Within DFT (PBEsol), CoHfSi2W in I-4m2 (+3% biaxial strain in the (001) plane, other dimensions held) is found to have a DOS within ~0.2 eV of EF of 0.990 states/eV per atom, a spin polarisation near the Fermi level of -34.89 %, a highest spin moment of any atom of 0.666 μB and a mean biaxial stress (tension positive) of 10.29 GPa.
Sr2BiNbO6 in P4/mmm was studied in r2SCAN+rVV10, where its DOS within ~0.2 eV of EF equals 0.127 states/eV per atom.
NbRu in P4/mmm (at 5 GPa) was studied in vdW-DF-C09 (remark: doubtful: the average over energy may be far from the value at the Fermi level itself, and can even change the other way), where its DOS within ~0.2 eV of EF equals 1.141 states/eV per atom.
Within DFT-LDA, alpha-Sn in Fd-3m (remark: doubtful) is found to have a DOS within ~0.2 eV of EF of 0.076 states/eV per atom.
Within DFT (PBE), FeMnO6Sr2 in P4/mmm is found to have a DOS within ~0.2 eV of EF of 0.150 states/eV per atom, a spin polarisation near the Fermi level of 18.14 % and a highest spin moment of any atom of 3.422 μB.
Within DFT (PBE), AlCTiW in P-6m2 (at 8 GPa) is found to have a DOS within ~0.2 eV of EF of 0.527 states/eV per atom.
Within DFT-LDA, WP2 (tungsten diphosphide) in I4/mmm is found to have a DOS within ~0.2 eV of EF of 0.538 states/eV per atom and a mean Fermi speed of 6.943 10⁵ m/s.
Within DFT-LDA, Sn2CGe in P3m1 (remark: doubtful) is found to have a DOS within ~0.2 eV of EF of 0.202 states/eV per atom.